First-principles data

Q: What does DFT (r2SCAN) give for amorphous Al0.66Mg0.29B0.05OxNy (N/(N+O) = 0.08) (remark: a learned potential made the glass)?
A: The static dielectric constant is 9.60.

Q: What does DFT (r2SCAN) give for amorphous In41Ge25Ga19Sn15 oxide (remark: a learned potential made the glass)?
A: The static dielectric constant is 12.3.

Task: estimate the DFT (r2SCAN) result for amorphous Al2O3-HfO2-ZrO2 (35.1 mol% Al2O3 and 20.3 mol% ZrO2, balance HfO2) (remark: a learned potential made the glass).
Answer: static dielectric constant 14.6

Q: What does DFT (r2SCAN) give for amorphous Ge6Sb6Si23Te65 (remark: a learned potential made the glass)?
A: The static dielectric constant is 14.5.

Task: estimate the DFT (r2SCAN) result for amorphous Hf0.5La0.39Zr0.11OxNy (N/(N+O) = 0.13) (remark: a learned potential made the glass).
Answer: static dielectric constant 22.4

Task: estimate the DFT (r2SCAN) result for amorphous HfO2-ZrO2-La2O3 (33.9 mol% ZrO2 and 9.3 mol% La2O3, balance HfO2) (remark: a learned potential made the glass).
Answer: static dielectric constant 20.6

Q: What does DFT (r2SCAN) give for amorphous SiOxNy (N/(N+O) = 0.25) (remark: a learned potential made the glass)?
A: The static dielectric constant is 4.73.

Q: What does DFT (r2SCAN) give for amorphous Si0.63Al0.37OxNy (N/(N+O) = 0.12) (remark: a learned potential made the glass)?
A: The static dielectric constant is 5.99.

Q: What does DFT (r2SCAN) give for amorphous Hf0.62Si0.38OxNy (N/(N+O) = 0.37) (remark: a learned potential made the glass)?
A: The static dielectric constant is 16.2.

Q: What does DFT (r2SCAN) give for amorphous Al0.44Hf0.24Si0.21Y0.11OxNy (N/(N+O) = 0.16) (remark: a learned potential made the glass)?
A: The static dielectric constant is 11.3.

Q: What does DFT (r2SCAN) give for amorphous Si0.6H0.27N0.13 (mass density 1.966 g cm⁻³) (remark: a learned potential made the glass)?
A: The static dielectric constant is 10.6.

Q: What does DFT (r2SCAN) give for amorphous SnO2-ZnO-Al2O3-Ga2O3 (26.5 mol% ZnO, 6.1 mol% Al2O3 and 4.4 mol% Ga2O3, balance SnO2) (remark: a learned potential made the glass)?
A: The static dielectric constant is 13.3.

Q: What does DFT (r2SCAN) give for amorphous Hf62Al30Ta8 oxide (remark: a learned potential made the glass)?
A: The static dielectric constant is 15.1.

Task: estimate the DFT (r2SCAN) result for amorphous Ge41Se29Te30 (remark: a learned potential made the glass).
Answer: static dielectric constant 21.8

Task: estimate the DFT (r2SCAN) result for amorphous La0.92Hf0.08O1.54 (remark: a learned potential made the glass).
Answer: static dielectric constant 26.9

Task: estimate the DFT (r2SCAN) result for amorphous Al2O3-GeO2-SiO2 (34.2 mol% Al2O3 and 28.2 mol% SiO2, balance GeO2) (remark: a learned potential made the glass).
Answer: static dielectric constant 6.95

Task: estimate the DFT (r2SCAN) result for amorphous Si0.72Ca0.28OxNy (N/(N+O) = 0.17) (remark: a learned potential made the glass).
Answer: static dielectric constant 8.19

Task: estimate the DFT (r2SCAN) result for amorphous Ge23Sb18Se41Si18 (remark: a learned potential made the glass).
Answer: static dielectric constant 14.8

Q: What does DFT (r2SCAN) give for amorphous In2O3-GeO2-ZnO-SnO2 (26.3 mol% GeO2, 20.4 mol% ZnO and 7.3 mol% SnO2, balance In2O3) (remark: a learned potential made the glass)?
A: The static dielectric constant is 14.3.

Q: What does DFT (r2SCAN) give for amorphous Si oxynitride with 55% N (remark: a learned potential made the glass)?
A: The static dielectric constant is 6.88.

Task: estimate the DFT (r2SCAN) result for amorphous In2O3-ZnO-SiO2 (29.8 mol% ZnO and 28.4 mol% SiO2, balance In2O3) (remark: a learned potential made the glass).
Answer: static dielectric constant 12.7

Task: estimate the DFT (r2SCAN) result for amorphous Si0.54N0.4H0.06 (mass density 2.490 g cm⁻³) (remark: a learned potential made the glass).
Answer: static dielectric constant 10.9

Task: estimate the DFT (r2SCAN) result for amorphous In0.76Sn0.24O1.62 (remark: a learned potential made the glass).
Answer: static dielectric constant 16.0

Q: What does DFT (r2SCAN) give for amorphous Ga0.95Zn0.05O1.475 (remark: a learned potential made the glass)?
A: The static dielectric constant is 11.5.